DFT results

crystal, symmetry, theory, interband ε2 (3 eV), interband ε2 (5 eV)
rhombohedral GeAs₃, "R3̄m, rhombohedral", r²SCAN+rVV10, 27, 10